formula & system & theory & remark & result \\
\hline
Si-I & substitutional B complexed with the Fe interstitial (B$_{Si}$–Fe$_{i}$), charge 0, C3v symmetry, local vibrational mode: the highest of 2 found about its light atoms & r2SCAN & further local modes may be missing & harmonic vibrational wavenumber 646 cm^-1; harmonic vibrational frequency (64-site supercell, single k-point) 642 cm^-1; harmonic wavenumber ν̃ after ¹¹B → ¹⁰B isotope substitution of the defect boron atom 673 cm^-1; harmonic frequency with one ²⁸Si atom 2.08 Å from the defect's B replaced by ³⁰Si 643 cm^-1 \\
(101) surface of α-cristobalite SiO$_{2}$ with 4.9 Q³ silanols/nm² & band of the rock of CH3 bonded to Si (the 3rd highest in wavenumber of 4 such; one mode per cell) at the reacting site after the step O-H* + SiMe3Cl → O-SiMe2Cl* + CH4, cell area 1.6 nm² & r²SCAN+rVV10 & such values missed their lab check in r2SCAN+rVV10; the product may have lower forms & ω$_{harm}$ 751 cm^-1; harmonic frequency with H replaced by D 583 cm^-1 \\
hydroxylated ($\bar{1}$11) face of monoclinic-phase HfO$_{2}$ with singly coordinated OH at 2.3 nm⁻² and bridging OH at 2.3 nm⁻² & band of the symmetric C-H stretch of CH3 bonded to Si (the lower in wavenumber of 2 such; one mode per cell) at the reacting site after the step O-H* + SiMe2(NMe2)2 → O-SiMe2(NMe2)* + HNMe2, cell area 1.3 nm² & r²SCAN+rVV10 & such values missed their lab check in r2SCAN+rVV10; the product may have lower forms & ω$_{harm}$ 2969 cm^-1; anharmonic wavenumber estimated from a Morse potential 2841 cm^-1; harmonic frequency with H replaced by D 2139 cm^-1 \\